Relaxed structures from a DFT study of Na on Zn's site at the threading edge (a-type) dislocation in ZnO (P63mc)

They can include metastable forms and reference structures, such as a clean host or a free molecule. Learned potentials proposed many of the starting structures, and made any amorphous part.

The defect in the dipole's cell (NaO340Zn339, charge +1), relaxed in r2SCAN:
680
Lattice="27.3351 0 0 1.646 28.0585 -0.0001 0 0 10.4225" pbc="T T T"
Zn 6.29 9.137 0.009
Zn 7.695 12.094 0.007
Zn 6.137 14.884 0.003
Zn 9.26 14.919 0.004
Zn 4.563 17.676 0.001
Zn 10.828 17.728 0.002
Zn 7.69 17.755 0.003
Zn 22.913 25.491 0.001
O 9.19 9.283 1.937
O 21.365 14.155 1.946
O 24.421 14.172 1.946
O 22.893 16.961 1.931
O 19.919 17.164 1.942
O 25.864 17.198 1.943
O 21.529 19.946 1.864
O 24.256 19.955 1.862
O 20.915 22.863 1.919
O 24.901 22.871 1.92
O 19.59 0.189 1.978
O 22.958 0.179 1.978
O 16.182 0.321 1.976
O 26.383 0.29 1.975
O 2.5 0.463 1.977
O 12.755 0.51 1.979
O 5.941 0.64 1.983
O 9.338 0.658 1.984
O 21.281 2.897 1.973
O 24.653 2.919 1.974
O 0.736 3.034 1.975
O 17.916 2.954 1.975
O 14.514 3.098 1.977
O 4.189 3.229 1.983
O 11.078 3.31 1.986
O 7.644 3.453 2
O 22.959 5.637 1.969
O 19.633 5.662 1.969
O 26.303 5.687 1.971
O 2.356 5.829 1.976
O 16.298 5.758 1.972
O 12.917 5.931 1.977
O 5.808 6.109 1.992
O 9.452 6.241 1.999
O 18.155 8.54 1.964
O 21.326 8.454 1.963
O 24.514 8.466 1.963
O 27.672 8.583 1.964
O 15.037 8.703 1.965
O 3.404 8.8 1.963
O 12.017 8.918 1.957
O 6.264 9.182 1.952
O 22.9 11.29 1.957
O 19.804 11.351 1.959
O 25.989 11.382 1.959
O 16.753 11.533 1.962
O 1.68 11.608 1.961
O 13.747 11.748 1.962
O 4.631 11.921 1.958
O 10.797 12.022 1.953
O 7.691 12.108 1.96
O 18.349 14.359 1.955
O 27.427 14.414 1.955
O 15.349 14.587 1.962
O 3.072 14.7 1.961
O 12.352 14.806 1.961
O 6.13 14.89 1.965
O 9.261 14.923 1.965
O 16.945 17.424 1.96
O 1.5 17.495 1.96
O 13.922 17.608 1.963
O 4.559 17.677 1.965
O 10.83 17.727 1.966
O 7.689 17.752 1.967
O 18.657 20.246 1.96
O 27.139 20.282 1.961
O 2.89 20.437 1.961
O 15.598 20.392 1.96
O 6.063 20.527 1.965
O 9.267 20.548 1.966
O 12.458 20.499 1.965
O 17.607 23.015 1.97
O 28.231 23.034 1.97
O 4.266 23.196 1.968
O 14.265 23.18 1.969
O 7.61 23.273 1.97
O 10.939 23.267 1.97
O 22.912 25.471 1.997
O 19.483 25.618 1.981
O 26.354 25.614 1.981
O 2.465 25.778 1.973
O 16.064 25.79 1.974
O 5.893 25.938 1.975
O 12.662 25.945 1.975
O 9.282 25.995 1.976
Zn 22.898 18.797 2.541
Na 22.906 21.781 2.481
Zn 19.588 2.068 2.592
Zn 22.969 2.058 2.592
Zn 16.183 2.199 2.593
Zn 26.386 2.167 2.593
Zn 2.502 2.344 2.595
Zn 12.752 2.393 2.595
Zn 5.961 2.53 2.599
Zn 9.333 2.548 2.6
Zn 17.946 4.824 2.594
Zn 21.289 4.766 2.594
Zn 24.638 4.79 2.595
Zn 0.686 4.902 2.597
Zn 14.574 4.967 2.596
Zn 4.126 5.095 2.603
Zn 11.137 5.179 2.606
Zn 7.643 5.348 2.611
Zn 19.717 7.523 2.6
Zn 22.923 7.498 2.599
Zn 26.125 7.543 2.601
Zn 16.547 7.608 2.6
Zn 1.941 7.655 2.603
Zn 13.448 7.738 2.6
Zn 4.982 7.834 2.606
Zn 10.458 7.925 2.601
Zn 21.334 10.306 2.601
Zn 24.473 10.317 2.601
Zn 18.22 10.392 2.602
Zn 27.577 10.433 2.602
Zn 3.27 10.649 2.6
Zn 15.173 10.555 2.601
Zn 12.169 10.764 2.596
Zn 6.216 11.016 2.616
Zn 9.225 11.103 2.611
Zn 22.899 13.134 2.596
Zn 19.792 13.195 2.597
Zn 26.003 13.226 2.597
Zn 16.768 13.386 2.598
Zn 1.684 13.461 2.597
Zn 13.769 13.603 2.598
Zn 4.665 13.765 2.607
Zn 7.707 13.945 2.616
Zn 10.771 13.862 2.608
Zn 21.34 15.988 2.583
Zn 24.458 16.005 2.583
Zn 18.342 16.207 2.594
Zn 27.453 16.261 2.595
Zn 15.363 16.444 2.598
Zn 3.095 16.552 2.604
Zn 6.148 16.741 2.61
Zn 12.337 16.657 2.604
Zn 9.253 16.775 2.61
Zn 20.022 19.01 2.575
Zn 25.775 19.046 2.576
Zn 17.069 19.283 2.592
Zn 1.404 19.352 2.596
Zn 4.503 19.537 2.6
Zn 13.995 19.467 2.597
Zn 7.67 19.614 2.601
Zn 10.849 19.588 2.6
Zn 19.284 22.06 2.569
Zn 26.546 22.099 2.572
Zn 15.905 22.245 2.583
Zn 2.61 22.293 2.585
Zn 5.954 22.395 2.59
Zn 9.273 22.417 2.592
Zn 12.584 22.365 2.59
Zn 21.158 24.663 2.577
Zn 24.67 24.674 2.578
Zn 17.737 24.887 2.579
Zn 28.111 24.907 2.58
Zn 4.213 25.072 2.587
Zn 7.6 25.147 2.592
Zn 10.961 25.141 2.592
Zn 14.329 25.055 2.588
Zn 22.917 27.366 2.587
Zn 19.502 27.49 2.593
Zn 26.341 27.486 2.593
Zn 2.457 27.659 2.59
Zn 16.073 27.672 2.59
Zn 5.904 27.82 2.592
Zn 12.661 27.827 2.593
Zn 9.29 27.875 2.596
Zn 7.76 8.335 2.766
O 21.339 15.977 4.537
O 24.464 15.994 4.538
O 22.901 18.76 4.479
O 20.061 19.023 4.536
O 25.74 19.063 4.539
O 19.586 2.086 4.581
O 22.972 2.077 4.581
O 16.184 2.212 4.583
O 26.385 2.185 4.582
O 2.501 2.369 4.585
O 12.751 2.412 4.587
O 5.956 2.539 4.594
O 9.335 2.554 4.594
O 17.946 4.84 4.576
O 21.29 4.782 4.575
O 24.639 4.809 4.576
O 0.686 4.924 4.579
O 14.575 4.983 4.58
O 4.129 5.119 4.59
O 11.128 5.201 4.595
O 7.634 5.321 4.611
O 19.718 7.529 4.567
O 22.924 7.507 4.568
O 16.55 7.612 4.567
O 26.127 7.553 4.567
O 1.947 7.664 4.566
O 13.454 7.739 4.564
O 4.992 7.842 4.565
O 10.477 7.925 4.556
O 7.786 8.057 4.612
O 21.333 10.307 4.565
O 24.478 10.319 4.565
O 18.216 10.39 4.566
O 27.588 10.43 4.567
O 15.167 10.548 4.569
O 3.284 10.647 4.567
O 12.162 10.764 4.564
O 6.244 10.964 4.567
O 9.211 11.062 4.558
O 22.902 13.13 4.558
O 19.786 13.19 4.56
O 26.015 13.22 4.56
O 16.762 13.379 4.566
O 1.696 13.455 4.566
O 13.758 13.593 4.568
O 4.684 13.741 4.569
O 10.758 13.841 4.567
O 7.71 13.919 4.57
O 18.353 16.208 4.56
O 27.445 16.264 4.561
O 15.364 16.433 4.57
O 3.098 16.537 4.571
O 12.332 16.642 4.571
O 6.151 16.725 4.573
O 9.25 16.76 4.573
O 1.385 19.339 4.566
O 17.092 19.269 4.565
O 4.493 19.525 4.573
O 14.005 19.455 4.572
O 7.667 19.606 4.574
O 10.851 19.579 4.574
O 19.334 22.033 4.603
O 26.498 22.078 4.602
O 15.928 22.238 4.583
O 2.588 22.289 4.582
O 5.945 22.396 4.578
O 9.272 22.418 4.578
O 12.591 22.364 4.578
O 21.194 24.649 4.596
O 24.637 24.662 4.595
O 17.743 24.892 4.579
O 28.105 24.916 4.578
O 4.208 25.084 4.579
O 14.333 25.063 4.58
O 7.599 25.159 4.58
O 10.962 25.151 4.58
O 22.918 27.39 4.585
O 19.508 27.485 4.589
O 26.335 27.484 4.589
O 2.456 27.679 4.582
O 16.074 27.686 4.583
O 5.901 27.838 4.584
O 12.662 27.84 4.585
O 9.289 27.889 4.586
O 22.91 21.68 4.904
Zn 19.59 0.201 5.199
Zn 22.958 0.192 5.199
Zn 16.191 0.325 5.197
Zn 26.374 0.299 5.197
Zn 2.496 0.483 5.197
Zn 12.758 0.524 5.197
Zn 5.94 0.648 5.199
Zn 9.341 0.664 5.199
Zn 21.281 2.906 5.198
Zn 24.653 2.932 5.196
Zn 0.732 3.047 5.195
Zn 17.916 2.964 5.196
Zn 14.516 3.106 5.194
Zn 4.189 3.242 5.196
Zn 11.075 3.325 5.194
Zn 7.646 3.431 5.2
Zn 22.958 5.638 5.194
Zn 19.632 5.662 5.193
Zn 26.304 5.689 5.191
Zn 2.364 5.827 5.183
Zn 16.294 5.755 5.187
Zn 12.9 5.925 5.174
Zn 5.833 6.112 5.168
Zn 9.4 6.276 5.153
Zn 21.326 8.446 5.2
Zn 18.158 8.529 5.2
Zn 24.513 8.457 5.201
Zn 27.67 8.57 5.202
Zn 15.047 8.687 5.201
Zn 3.398 8.789 5.204
Zn 12.04 8.911 5.201
Zn 6.291 9.137 5.22
Zn 9.199 9.249 5.208
Zn 19.802 11.34 5.205
Zn 22.901 11.28 5.205
Zn 25.994 11.37 5.206
Zn 16.752 11.522 5.203
Zn 1.684 11.6 5.204
Zn 13.75 11.738 5.204
Zn 4.645 11.9 5.208
Zn 10.793 12.007 5.207
Zn 7.695 12.094 5.218
Zn 21.363 14.145 5.203
Zn 24.428 14.162 5.203
Zn 18.345 14.355 5.2
Zn 27.434 14.412 5.201
Zn 15.342 14.576 5.204
Zn 3.086 14.687 5.207
Zn 12.344 14.796 5.21
Zn 6.137 14.884 5.215
Zn 9.26 14.919 5.215
Zn 22.895 16.958 5.16
Zn 19.935 17.181 5.186
Zn 25.85 17.219 5.188
Zn 16.945 17.418 5.206
Zn 1.504 17.491 5.209
Zn 13.919 17.603 5.21
Zn 4.562 17.676 5.214
Zn 10.828 17.728 5.214
Zn 7.69 17.755 5.215
Zn 21.59 20.01 5.236
Zn 24.2 20.032 5.232
Zn 18.675 20.25 5.194
Zn 27.125 20.292 5.195
Zn 2.88 20.446 5.21
Zn 15.61 20.396 5.208
Zn 6.058 20.537 5.209
Zn 12.464 20.506 5.209
Zn 9.267 20.557 5.209
Zn 17.67 23.023 5.2
Zn 28.172 23.049 5.201
Zn 4.246 23.214 5.202
Zn 14.287 23.192 5.202
Zn 7.605 23.289 5.202
Zn 10.945 23.281 5.202
Zn 22.912 25.495 5.19
Zn 19.517 25.589 5.192
Zn 26.321 25.589 5.192
Zn 2.451 25.795 5.196
Zn 16.078 25.801 5.196
Zn 5.888 25.955 5.198
Zn 9.283 26.009 5.2
Zn 12.668 25.958 5.198
Zn 21.152 22.783 5.256
Zn 24.671 22.797 5.257
O 9.19 9.283 7.148
O 22.892 16.945 7.108
O 19.933 17.177 7.148
O 25.847 17.215 7.149
O 19.589 0.187 7.19
O 22.96 0.177 7.19
O 16.19 0.308 7.189
O 26.376 0.277 7.188
O 2.497 0.459 7.188
O 12.758 0.505 7.19
O 5.94 0.638 7.195
O 9.339 0.656 7.196
O 21.281 2.894 7.185
O 24.654 2.917 7.185
O 0.733 3.029 7.187
O 17.915 2.952 7.185
O 14.517 3.092 7.188
O 4.188 3.227 7.195
O 11.08 3.308 7.198
O 7.644 3.452 7.212
O 22.959 5.636 7.181
O 19.632 5.661 7.181
O 26.303 5.687 7.183
O 2.355 5.827 7.188
O 16.298 5.758 7.183
O 12.918 5.929 7.188
O 5.808 6.108 7.204
O 9.453 6.24 7.21
O 18.155 8.54 7.175
O 21.326 8.453 7.174
O 24.514 8.465 7.174
O 27.672 8.583 7.176
O 15.037 8.703 7.176
O 3.403 8.8 7.175
O 12.018 8.917 7.168
O 6.263 9.182 7.163
O 22.9 11.29 7.168
O 19.804 11.351 7.17
O 25.989 11.382 7.17
O 16.754 11.536 7.174
O 1.679 11.612 7.173
O 13.747 11.748 7.173
O 4.63 11.921 7.169
O 10.797 12.022 7.165
O 7.691 12.108 7.172
O 21.365 14.155 7.158
O 24.421 14.173 7.159
O 18.351 14.366 7.167
O 27.423 14.422 7.167
O 15.35 14.589 7.173
O 3.071 14.702 7.172
O 12.352 14.806 7.173
O 6.129 14.891 7.176
O 9.261 14.924 7.176
O 16.949 17.428 7.173
O 1.495 17.5 7.174
O 13.925 17.609 7.175
O 4.556 17.678 7.177
O 10.831 17.728 7.177
O 7.688 17.753 7.179
O 21.557 20.035 7.165
O 24.22 20.05 7.167
O 18.659 20.247 7.154
O 27.133 20.283 7.154
O 2.884 20.438 7.174
O 15.603 20.393 7.173
O 6.06 20.527 7.176
O 9.267 20.548 7.177
O 12.461 20.5 7.176
O 21.132 22.779 7.244
O 24.693 22.791 7.243
O 17.662 23.006 7.184
O 28.181 23.027 7.183
O 4.25 23.192 7.182
O 14.283 23.176 7.183
O 7.607 23.271 7.182
O 10.943 23.265 7.182
O 22.913 25.493 7.186
O 19.513 25.579 7.186
O 26.327 25.577 7.185
O 2.453 25.769 7.185
O 16.076 25.781 7.186
O 5.889 25.934 7.186
O 12.667 25.942 7.187
O 9.283 25.993 7.188
Zn 22.896 18.749 7.749
Zn 22.908 21.676 7.702
Zn 19.585 2.067 7.804
Zn 22.971 2.056 7.804
Zn 16.186 2.19 7.804
Zn 26.383 2.158 7.804
Zn 2.5 2.341 7.806
Zn 12.754 2.39 7.806
Zn 5.961 2.528 7.81
Zn 9.333 2.546 7.811
Zn 17.945 4.823 7.806
Zn 21.289 4.764 7.805
Zn 24.639 4.788 7.806
Zn 0.685 4.899 7.808
Zn 14.575 4.963 7.806
Zn 4.126 5.094 7.814
Zn 11.138 5.178 7.817
Zn 7.643 5.347 7.822
Zn 19.717 7.522 7.811
Zn 22.923 7.497 7.81
Zn 26.125 7.543 7.812
Zn 16.547 7.608 7.811
Zn 1.94 7.654 7.814
Zn 13.449 7.737 7.811
Zn 4.982 7.834 7.816
Zn 10.458 7.924 7.812
Zn 21.334 10.306 7.812
Zn 24.473 10.317 7.812
Zn 18.22 10.392 7.813
Zn 27.577 10.433 7.814
Zn 15.174 10.556 7.812
Zn 3.268 10.65 7.811
Zn 12.169 10.764 7.807
Zn 6.216 11.016 7.827
Zn 9.225 11.103 7.822
Zn 22.899 13.134 7.807
Zn 19.791 13.196 7.808
Zn 26.004 13.227 7.808
Zn 16.771 13.39 7.809
Zn 1.681 13.466 7.808
Zn 13.77 13.604 7.809
Zn 4.663 13.767 7.819
Zn 7.706 13.946 7.827
Zn 10.771 13.863 7.819
Zn 21.343 15.988 7.797
Zn 24.453 16.006 7.797
Zn 18.353 16.216 7.803
Zn 27.439 16.273 7.803
Zn 15.367 16.447 7.809
Zn 3.089 16.555 7.814
Zn 6.146 16.742 7.821
Zn 12.339 16.658 7.815
Zn 9.253 16.776 7.821
Zn 20.03 19.02 7.786
Zn 25.764 19.061 7.789
Zn 17.081 19.289 7.807
Zn 1.39 19.36 7.81
Zn 4.497 19.54 7.811
Zn 14 19.47 7.808
Zn 7.669 19.616 7.812
Zn 10.851 19.59 7.811
Zn 19.343 22.031 7.76
Zn 26.49 22.074 7.76
Zn 15.937 22.245 7.787
Zn 2.581 22.293 7.788
Zn 5.945 22.395 7.799
Zn 9.274 22.417 7.802
Zn 12.594 22.365 7.799
Zn 21.198 24.667 7.796
Zn 24.633 24.678 7.795
Zn 17.749 24.88 7.796
Zn 28.099 24.9 7.796
Zn 4.208 25.069 7.798
Zn 7.599 25.146 7.803
Zn 10.963 25.14 7.803
Zn 14.335 25.052 7.799
Zn 22.917 27.376 7.805
Zn 19.509 27.466 7.798
Zn 26.334 27.462 7.798
Zn 2.454 27.652 7.8
Zn 16.076 27.665 7.801
Zn 5.902 27.818 7.803
Zn 12.663 27.825 7.804
Zn 9.29 27.873 7.807
Zn 7.76 8.337 7.978
O 22.901 18.728 9.684
O 20.033 19.013 9.742
O 25.766 19.055 9.745
O 19.585 2.086 9.793
O 22.972 2.077 9.792
O 16.184 2.213 9.793
O 26.385 2.186 9.791
O 2.502 2.369 9.795
O 12.751 2.413 9.798
O 5.957 2.539 9.804
O 9.335 2.554 9.805
O 17.946 4.84 9.788
O 21.29 4.781 9.786
O 24.639 4.809 9.787
O 0.686 4.924 9.79
O 14.575 4.983 9.791
O 4.129 5.119 9.801
O 11.128 5.201 9.805
O 7.634 5.321 9.822
O 19.718 7.529 9.778
O 22.923 7.507 9.779
O 16.55 7.612 9.778
O 26.127 7.553 9.778
O 1.947 7.664 9.777
O 13.453 7.739 9.775
O 4.992 7.842 9.776
O 10.477 7.925 9.767
O 7.786 8.057 9.823
O 21.333 10.307 9.776
O 24.478 10.318 9.776
O 18.215 10.389 9.777
O 27.589 10.43 9.778
O 15.167 10.548 9.779
O 3.285 10.646 9.778
O 12.162 10.764 9.775
O 6.244 10.964 9.778
O 9.211 11.062 9.769
O 22.902 13.128 9.768
O 19.785 13.189 9.77
O 26.016 13.219 9.771
O 16.761 13.378 9.777
O 1.697 13.455 9.776
O 13.758 13.593 9.779
O 4.684 13.74 9.78
O 10.758 13.841 9.778
O 7.71 13.919 9.781
O 21.342 15.977 9.753
O 24.461 15.994 9.753
O 18.353 16.205 9.769
O 27.444 16.262 9.77
O 15.363 16.432 9.781
O 3.099 16.536 9.781
O 12.331 16.642 9.782
O 6.151 16.724 9.784
O 9.25 16.759 9.784
O 1.392 19.34 9.783
O 17.084 19.269 9.782
O 4.497 19.525 9.784
O 14 19.455 9.784
O 7.668 19.605 9.785
O 10.85 19.578 9.785
O 22.904 21.658 9.815
O 19.297 22.018 9.771
O 26.537 22.063 9.769
O 15.921 22.239 9.786
O 2.596 22.29 9.785
O 5.948 22.396 9.787
O 9.272 22.419 9.788
O 12.589 22.364 9.787
O 21.193 24.677 9.796
O 24.64 24.691 9.795
O 17.744 24.894 9.793
O 28.105 24.919 9.792
O 4.209 25.086 9.789
O 14.332 25.065 9.79
O 7.599 25.16 9.791
O 10.962 25.152 9.791
O 22.918 27.388 9.803
O 19.506 27.487 9.793
O 26.338 27.488 9.792
O 2.457 27.681 9.792
O 16.073 27.687 9.793
O 5.902 27.839 9.794
O 12.662 27.841 9.795
O 9.289 27.89 9.797
Zn 19.587 0.2 10.41
Zn 22.961 0.192 10.41
Zn 16.191 0.326 10.406
Zn 26.374 0.301 10.406
Zn 2.496 0.483 10.408
Zn 12.758 0.525 10.408
Zn 5.94 0.648 10.41
Zn 9.341 0.664 10.41
Zn 21.281 2.906 10.408
Zn 24.653 2.932 10.407
Zn 0.732 3.047 10.406
Zn 17.915 2.963 10.407
Zn 14.516 3.107 10.404
Zn 4.189 3.243 10.407
Zn 11.075 3.325 10.405
Zn 7.646 3.432 10.411
Zn 22.958 5.638 10.405
Zn 19.632 5.662 10.404
Zn 26.304 5.689 10.402
Zn 2.364 5.827 10.393
Zn 16.293 5.755 10.398
Zn 12.9 5.925 10.385
Zn 5.833 6.112 10.379
Zn 9.4 6.276 10.364
Zn 21.326 8.445 10.411
Zn 18.158 8.528 10.411
Zn 24.513 8.457 10.412
Zn 27.67 8.57 10.413
Zn 15.047 8.687 10.411
Zn 3.398 8.789 10.415
Zn 12.04 8.91 10.412
Zn 9.199 9.249 10.419
Zn 19.801 11.339 10.416
Zn 22.901 11.279 10.417
Zn 25.995 11.369 10.417
Zn 16.752 11.521 10.414
Zn 1.684 11.599 10.415
Zn 13.75 11.737 10.415
Zn 4.645 11.899 10.419
Zn 10.793 12.007 10.418
Zn 21.362 14.143 10.412
Zn 24.429 14.159 10.412
Zn 18.344 14.354 10.41
Zn 27.435 14.411 10.41
Zn 15.342 14.575 10.415
Zn 3.086 14.686 10.418
Zn 12.344 14.796 10.42
Zn 22.896 16.949 10.407
Zn 19.934 17.177 10.401
Zn 25.85 17.218 10.402
Zn 16.945 17.416 10.413
Zn 1.504 17.488 10.416
Zn 13.919 17.603 10.42
Zn 21.586 19.999 10.376
Zn 24.198 20.026 10.373
Zn 18.668 20.247 10.416
Zn 27.13 20.288 10.419
Zn 2.886 20.449 10.418
Zn 15.603 20.399 10.415
Zn 6.06 20.538 10.42
Zn 12.461 20.507 10.42
Zn 9.267 20.558 10.42
Zn 21.076 22.797 10.416
Zn 24.758 22.818 10.418
Zn 17.661 23.022 10.409
Zn 28.183 23.048 10.41
Zn 4.248 23.215 10.41
Zn 14.285 23.194 10.409
Zn 7.606 23.29 10.412
Zn 10.944 23.282 10.412
Zn 19.515 25.597 10.416
Zn 26.325 25.6 10.415
Zn 2.452 25.798 10.408
Zn 16.077 25.803 10.408
Zn 5.888 25.956 10.409
Zn 9.283 26.01 10.411
Zn 12.668 25.959 10.409
